1. clean RuAl(110), C atom (in C8H12Pt; bonded to 2 H and Pt, and to Ru of the surface) of reacted Pt(MeCp)Me3 (split into C8H12Pt (on Al and Ru), CH3 (on Al and Ru) and H (on Ru)), coverage 1.00 × 10¹⁴ cm⁻²: RPBE ΔSCF on r²SCAN+rVV10 geometries (remark: its lab check passed, but had no case like this; other products may be lower) binding energy of the C 1s photoemission line (zero at the Fermi level, calibrated using one measured line) 283.45 eV
2. clean Ir(111), C atom (in C14H17Ru; bonded to 3 H and C; 3.3 Å above the adsorbate-free surface's top heavy atom) of reacted Ru(EtCp)2 (split into C14H17Ru (on Ir) and H (on Ir)), coverage 0.98 × 10¹⁴ cm⁻²: RPBE ΔSCF on r²SCAN+rVV10 geometries (remark: its lab check passed, but had no case like this; other products may be lower) binding energy of the C 1s photoemission line (zero at the Fermi level, calibrated using one measured line) 284.33 eV
3. clean surface of InGaZnO4 in the amorphous phase, C atom (in CH3; bonded to 3 H, and to 2 Zn of the surface) of the adsorbed product of the step AlMe2* → AlMe* + Me* (earlier: AlMe3 monomer dissociates at its bond to Me), coverage 0.86 × 10¹⁴ cm⁻²: PBEsol ΔSCF on r²SCAN+rVV10 geometries (remark: its lab check passed, but had no case like this; one small patch, and a learned potential made the glass; the product may have lower forms) C 1s binding energy (referenced to the vacuum level of the adsorbate-free surface, calibrated to one measured line) 290.08 eV
4. H-covered Ru(0001) (θ = 1 ML, fcc sites), C atom (bonded to H and 2 C, and to 2 Ru of the surface) of intact adsorbed 3-hexyne, coverage 0.99 × 10¹⁴ cm⁻²: RPBE ΔSCF on r²SCAN+rVV10 geometries (remark: its lab check passed, but had no case like this; at best metastable, as a reacted form is lower; a bond of the surface opens) binding energy of the C 1s photoemission line (zero at the Fermi level, calibrated using one measured line) 284.17 eV
5. bare Ge(100), with buckled dimers (p(2×2)), C atom (bonded to 2 H, C and S) of intact adsorbed EtSH, coverage 0.78 per nm²: HSE06 ΔSCF on r²SCAN+rVV10 geometries (remark: its lab check passed, but had no case like this; less sure, as electrons probably drifted into a level that the hole pulls down) C 1s binding energy (referenced to the vacuum level of the adsorbate-free surface, calibrated to one measured line) 290.58 eV
6. hydroxylated α-cristobalite SiO2(101) (single silanols, 4.9 OH/nm²), C atom (in C6H20GeHfN3O3; bonded to 3 H and N; one of 6 alike) of the adsorbed product of the step Ge-O-H* + Hf(NMe2)4 → Ge-O-Hf(NMe2)3* + HNMe2 (earlier: GeCl4 binds at O-H and loses Cl as HCl, then H2O replaces the grafted group's Cl with OH, releasing HCl (three times)), coverage 0.61 × 10¹⁴ cm⁻²: HSE06 ΔSCF on r²SCAN+rVV10 geometries (remark: its lab check passed, but had no case like this; the product may have lower forms) C 1s binding energy (referenced to the vacuum level of the adsorbate-free surface, calibrated to one measured line) 290.63 eV
7. hydroxyl-covered wurtzite-type ZnO(0001) bearing 5.6 bridge-bonded OH groups per square nanometer, C atom (in C2H6Ga; bonded to 3 H and Ga; one of 2 alike) of the adsorbed product of the step O-H* + GaMe3 → O-GaMe2* + CH4, coverage 0.92 × 10¹⁴ cm⁻²: r²SCAN ΔSCF on r²SCAN+rVV10 geometries (remark: its lab check passed, but had no case like this; the slab has an unscreened polarization field; the slab's own field lowers the top's lines by roughly 0.2 eV against the substrate's; the product may have lower forms) C 1s binding energy (referenced to the vacuum level of the adsorbate-free surface, calibrated to one measured line) 286.99 eV
8. bare diamond(100), with symmetric dimers (2×1), surface C atom (bonded to 4 C; 0.7 Å below the surface's top heavy atom; one of 16 alike): HSE06 ΔSCF on r²SCAN+rVV10 geometries vacuum-referenced C 1s core-level binding energy calibrated against one experimental peak 290.99 eV, ΔBE(C 1s) vs. the substrate peak -0.01 eV
9. silicon (100) surface (2×1) whose dimers each carry one hydrogen atom and one NH2 group, with all the groups on the same side of the row, C atom (bonded to H and 2 C; one of 3 alike) of intact adsorbed MgCp2, coverage 0.85 × 10¹⁴ cm⁻²: r²SCAN ΔSCF on r²SCAN+rVV10 geometries (remark: its lab check passed, but had no case like this; partly dissociated, with a bond stretched by over 18%) C 1s binding energy (referenced to the vacuum level of the adsorbate-free surface, calibrated to one measured line) 287.13 eV
10. clean TiN(100), C atom (bonded to 3 H and Al, and to Ti of the surface) of intact adsorbed AlMe2Cl, coverage 0.86 × 10¹⁴ cm⁻²: r²SCAN ΔSCF on r²SCAN+rVV10 geometries (remark: its lab check passed, but had no case like this) binding energy of the C 1s photoemission line (zero at the Fermi level, calibrated using one measured line) 284.48 eV
11. gaseous 2,2,6,6-tetramethyl-3,5-heptanedione (enol) (Hthd), C atom (bonded to 3 H and C; C-C 1.53 Å), isolated, in vacuum: RPBE ΔSCF on r²SCAN+rVV10 geometries vacuum-referenced C 1s core-level binding energy calibrated against one experimental peak 290.10 eV, C 1s core-level shift with respect to C bound to 4 H atoms in gaseous CH4 -0.74 eV
12. clean AlN(10-10), C atom (bonded to H, N and C; one of 2 alike) of intact adsorbed pyridine, coverage 1.08 × 10¹⁴ cm⁻²: r²SCAN ΔSCF on r²SCAN+rVV10 geometries (remark: its lab check passed, but had no case like this; less sure, as electrons probably drifted into a level that the hole pulls down) C 1s binding energy (referenced to the vacuum level of the adsorbate-free surface, calibrated to one measured line) 291.30 eV